DFT results

At the HSE06+D3 level, PdSeO4 (C2/c) shows a theoretical band gap of 3.37 eV. According to DFT-r2SCAN, MnOs (211) (No. 221) has a work function of 4.32 eV.